Computed values

the gas-phase reaction WF6 + HOSiH2OSiH2OH → W(OSiH2OSiH2OH)F5 + HF, second reactant: a molecular model of a pair of neighbouring silanols; surface modeled: silica; ωB97M-V//ωB97X-D3(BJ) (remark: not checked against measurements); H(products) − H(reactants) at 298 K: -19.5 kJ/mol; Gibbs free energy of reaction at 100 °C and 1 bar: -13.0 kJ/mol; Gibbs free energy of reaction at 200 °C and 1 bar: -10.4 kJ/mol; Gibbs free energy of reaction at 300 °C and 1 bar: -7.7 kJ/mol; Gibbs free energy of reaction at 400 °C and 1 bar: -5.0 kJ/mol
the gas-phase reaction CH3C(CH2)NC(CH3)NC(CH3)CH3 → CH3C(CH2)NCCH3 + CH3C(CH3)N; r2SCAN-D4//PBE0-D3(BJ) (remark: not checked against measurements); 298 K enthalpy of reaction: 308.6 kJ/mol
gas-phase reaction HN(CH3)2 + SiCl(OSiH3)3 → HCl + Si(OSiH3)3(N(CH3)2), second reactant: a molecular model of a chloride; surface modeled: silica; ωB97M-V//ωB97X-D3(BJ) (remark: not checked against measurements); H(products) − H(reactants) at 298 K: 24.6 kJ/mol; Gibbs free energy of reaction at 100 °C and 1 bar: 37.8 kJ/mol; Gibbs free energy of reaction at 200 °C and 1 bar: 41.1 kJ/mol; Gibbs free energy of reaction at 300 °C and 1 bar: 44.3 kJ/mol; Gibbs free energy of reaction at 400 °C and 1 bar: 47.3 kJ/mol
gas-phase silyl group transfer between AlH(CH₃)₂ and SiHCl₃ producing Al(SiCl₃)(CH₃)₂ and H₂; r2SCAN-D4//ωB97X-D3(BJ) (remark: not checked against measurements); H(products) − H(reactants) at 298 K: -7.9 kJ/mol